| Formula | Space group | Case | Functional | Remark | E<sub>rel</sub> (reference: Cm ordering, 42% unlike pairs) [meV/atom] |
|---|---|---|---|---|---|
| triclinic Ga<sub>2</sub>AlB<sub>2</sub>As<sub>5</sub> | P1 | - | revPBE0 | doubtful: it includes the strain energy of another functional's geometry | -2.451 |
| triclinic W<sub>2</sub>MoSe<sub>3</sub>STe<sub>2</sub> | P1 | ordered P1 structure with 38% unlike-atom pairs | PET-OMat-S+D3(BJ) (machine-learned potential) | - | -3.105 |
| monoclinic MgZn<sub>3</sub>Se<sub>4</sub> | Cc | - | HSEsol | doubtful: it includes the strain energy of another functional's geometry | -1.456 |
| monoclinic Si<sub>3</sub>GeC<sub>4</sub> | Cm | ordered Cm structure with 38% unlike-atom pairs | GGA-PBEsol | - | -2.460 |